Simulation summary

We ran ωB97M-V//ωB97X-D3(BJ) on the gas-phase dissociation GaCl2(OiPr)⁻ → GaCl(OiPr)⁻ + Cl (remark: not checked against measurements) and found that its ΔE_diss(0 K) is 2.96 eV.
We ran CCSD(T)//PBE0-D3(BJ) on the gas-phase reaction ZnH(OMe) → ZnH2 + HCHO (remark: not checked against measurements) and found that its enthalpy of activation, ΔH‡, at T = 298 K for one step is 152.6 kJ mol⁻¹.
We ran DFT-r2SCAN on amorphous Sn-Zn oxide (Sn:Zn = 1:2) (remark: a learned potential made the glass; not checked against measurements) and found that its mean net Bader charge of Sn is 2.53 e, its mean net Bader charge of Zn is 1.32 e and its mean net Bader charge of O is -1.29 e.
We ran PBE0-D3(BJ) on the gas-phase reaction SiF(CH3)3 → SiF(CH2)(CH3) + CH4 and found that its ν_imag of the transition state (magnitude) is 1109 1/cm, its C-H separation at the saddle point for the dissociating bond is 1.736 Å, its Si-C separation at the saddle point for the dissociating bond is 2.164 Å and its TS C···H distance (bond formation) is 1.306 Å.
We ran DFT-PBEsol on a SrTiO3–SrSnO3 perovskite superlattice with (111) orientation (2 and 2 cation planes in turn, stress-free, space group Pc, pseudocubic axes a ≤ b ≤ c, single domain at 0 K and fixed strain) (remark: the same calculation in r2SCAN+rVV10 missed its lab check; omits the quantum motion that keeps real SrTiO3 non-polar) and found that its mean out-of-plane relative permittivity over a field sweep of ±1 MV cm⁻¹ is 36.4, its polarization induced by 1 MV/cm (normal to the layers, in the stiffer sense) is 3.10 μC/cm², its energy density stored at 1 MV/cm (normal to the layers, in the stiffer sense) is 1.55 J/cm³, its polarization induced by 1 MV/cm (normal to the layers, in the softer sense) is 3.16 μC/cm² and its energy density stored at 1 MV/cm (normal to the layers, in the softer sense) is 1.58 J/cm³.
When CN-covered Si-terminated ZrSi2(021) (c < a < b setting) (supercell area of 0.92 nm²) is calculated with optB88-vdW//rev-vdW-DF2 (remark: not checked against measurements; the surface itself rearranges; at best metastable in rev-vdW-DF2; lies above a mixture of thinner and denser layers in rev-vdW-DF2; may be far too high, as forms that rebuild the surface were set aside), the adsorbate formation energy, averaged over all adsorbates at 10.9/nm², with respect to CH4(g), NH3(g) and H2(g) is 2.37 eV and the adsorbate formation energy, averaged over all adsorbates at 14.2/nm², with respect to CH4(g), NH3(g) and H2(g) is 2.27 eV.
When BCl3 adsorbate on non-crystalline SiO2 with an areal density of 4.1 Si-CH3 groups per nm² (associative (non-dissociative) adsorption at 0.69 nm⁻²) is calculated with HSE06-D3//r2SCAN+rVV10 (remark: not checked against measurements; one small patch, and a learned potential made the glass; at best metastable, as a reacted form is lower in r2SCAN+rVV10), the adsorption energy E_ads (negative = exothermic) is -0.57 eV.
We ran PBEsol + Boltzmann transport with a constant mean free path on Ta5Ge3B in P63/mcm (r2SCAN structure) (remark: the same calculation in r2SCAN missed its lab check; a component's sign depends on the scattering that is assumed) and found that its low-field Hall coefficient R0 for H ∥ a at T = 295 K is -2.01 ×10⁻¹⁰ m³/C, its ordinary Hall resistivity per unit field ρH/B at 295 K for weak B along c (negative for electron-like conduction) is 0.937 ×10⁻¹⁰ m³/C and its directional mean of the ordinary Hall coefficient for ωcτ ≪ 1 at 295 K (RH < 0 for electrons) is -1.03 ×10⁻¹⁰ m³/C.